Within r2SCAN+SOC, a neutral silicon interstitial in monoclinic Ge$_{5}$Si$_{4}$C (space group Cm, No. 8) (30-atom cell) is found to have a density of states within about 0.4 eV of the Fermi level of 0.110 states/eV per atom. HfTaS2Se2 (space group P3m1) was studied in optB88-vdW, where its density of states within about 0.4 eV of the Fermi level equals 0.352 states/eV per atom. Within DFT (PBEsol), substitutional indium on the antimony site in trigonal Zr$_{6}$RhSb$_{2}$ (space group P31m, No. 157) (1 in 6) is found to have a density of states within about 0.4 eV of the Fermi level of 0.898 states/eV per atom. rhombohedral CaScBi$_{2}$ (space group R-3m, No. 166) was studied in r2SCAN meta-GGA, where its density of states within about 0.4 eV of the Fermi level equals 0.542 states/eV per atom. tetragonal HfPd$_{14}$Ag (space group P4/mmm, No. 123) was studied in r2SCAN+SOC, where its density of states within about 0.4 eV of the Fermi level equals 1.039 states/eV per atom. Within HSE06 hybrid DFT, substitutional platinum on the copper site (site 2 of 6) in tetragonal Cu$_{15}$In$_{4}$ (space group P4/mmm, No. 123) (6.67% Pt) is found to have a density of states within about 0.4 eV of the Fermi level of 0.245 states/eV per atom. Within DFT (PBEsol), a neutral Zr vacancy (site 1 of 3) in Zr2S3 (space group P-31c) (40-atom cell) is found to have a density of states within about 0.4 eV of the Fermi level of 0.368 states/eV per atom. Within PBEsol+SOC, Pt substituting for Fe in fcc Fe (space group Fm-3m) (1 in 27) is found to have a density of states within about 0.4 eV of the Fermi level of 1.256 states/eV per atom, a net spin moment of the cell of 68.9 μB, a largest spin moment on one atom of 2.636 μB and a largest orbital moment on one atom, in size of 0.079 μB. Substitutional chromium on the platinum site in fluorite-type PtSn$_{2}$ (1 in 8) was studied in r2SCAN meta-GGA, where its density of states within about 0.4 eV of the Fermi level equals 0.302 states/eV per atom, its net spin moment of the cell equals 3.342 μB and its largest spin moment on one atom equals 3.278 μB. A neutral gold vacancy (next to 3 Au, 3 In and 5 Ni) in trigonal PdNi$_{3}$Au$_{3}$In$_{3}$ (space group P3m1, No. 156) (30-atom cell) was studied in optB88-vdW, where its density of states within about 0.4 eV of the Fermi level equals 0.599 states/eV per atom. Substitutional arsenic on the sulfur site in cubic Cu$_{3}$SbS$_{4}$ (space group P-43m, No. 215) (25% As) was studied in sX-LDA, where its density of states within about 0.4 eV of the Fermi level equals 0.350 states/eV per atom. Within r2SCAN meta-GGA, substitutional antimony on the tin site in tetragonal Gd$_{2}$Au$_{2}$Sn (space group P4/mbm, No. 127) (1 in 6) is found to have a density of states within about 0.4 eV of the Fermi level of 0.478 states/eV per atom, a spin polarisation near the Fermi level of -3.49 %, a net spin moment of the cell of 86.91 μB and a largest spin moment on one atom of 7.120 μB. orthorhombic Mn$_{2}$FePt$_{2}$Ni$_{7}$ (space group Cmmm, No. 65) was studied in DFT (PBEsol), where its density of states within about 0.4 eV of the Fermi level equals 0.898 states/eV per atom, its spin polarisation near the Fermi level equals -2.78 % and its largest spin moment on one atom equals 3.299 μB. Within DFT-LDA, substitutional silicon on the copper site in infinite-layer CaCuO$_{2}$ (1 in 8) is found to have a density of states within about 0.4 eV of the Fermi level of 0.237 states/eV per atom. Within r2SCAN meta-GGA, orthorhombic PtAgCuAl$_{3}$ (space group Pmm2, No. 25) is found to have a density of states within about 0.4 eV of the Fermi level of 0.382 states/eV per atom. Within AM05, substitutional iridium on the cobalt site in cubic NbRuCo$_{4}$ (space group F-43m, No. 216) (1 in 16) is found to have a density of states within about 0.4 eV of the Fermi level of 1.370 states/eV per atom, a spin polarisation near the Fermi level of -39.89 %, a net spin moment of the cell of 23.56 μB and a largest spin moment on one atom of 1.474 μB. Within r2SCAN meta-GGA, substitutional tin on the aluminum site in L21 TiMn$_{2}$Al (1 in 8) (remark: doubtful) is found to have a density of states within about 0.4 eV of the Fermi level of 0.760 states/eV per atom, a spin polarisation near the Fermi level of -28.28 %, a net spin moment of the cell of 36.72 μB and a largest spin moment on one atom of 3.232 μB. Within r2SCAN meta-GGA, Sc substituting for Ta (4-fold site) in Ta3Si (space group P1) (1 in 24) is found to have a density of states within about 0.4 eV of the Fermi level of 0.606 states/eV per atom. A neutral molybdenum-on-selenium antisite defect (site 2 of 5) in trigonal TaMo$_{3}$S$_{3}$Se$_{5}$ (space group P3m1, No. 156) (36-atom cell) was studied in rMS-RPBEl, where its density of states within about 0.4 eV of the Fermi level equals 0.339 states/eV per atom. Within OFR2, substitutional nickel on the palladium site in hexagonal BaPd$_{2}$Al$_{9}$ (space group P6/mmm, No. 191) (1 in 4) is found to have a density of states within about 0.4 eV of the Fermi level of 0.346 states/eV per atom. Within DFT (PBEsol), a neutral nickel vacancy in tetragonal NiZnGa (space group P4$_{2}$/mmc, No. 131) (24-atom cell) is found to have a density of states within about 0.4 eV of the Fermi level of 0.367 states/eV per atom. tetragonal Na$_{4}$TcO$_{5}$ (space group I4, No. 79) was studied in BLYP (remark: doubtful: the cells may be in different spin or electronic states, so their differences needn't come from the stated change), where its density of states within about 0.4 eV of the Fermi level equals 0.450 states/eV per atom. A neutral Se vacancy (site 3 of 4) in Nb2WReSe8 (space group Pmm2) (24-atom cell) was studied in rVV10, where its density of states within about 0.4 eV of the Fermi level equals 0.545 states/eV per atom, its net spin moment of the cell equals 0.000 μB and its largest spin moment on one atom equals 0.000 μB. Within r2SCAN-L, substitutional zirconium on the yttrium site in trigonal MgYRh (space group P31m, No. 157) (1 in 9) is found to have a density of states within about 0.4 eV of the Fermi level of 0.595 states/eV per atom.